Computed values

* orthorhombic neodymium gallate: revPBE ΔE$_{f}$ -2.4 eV per atom
* YbAgGe (P$\bar{6}$2m): optB88-vdW ΔE$_{f}$ -0.5 eV per atom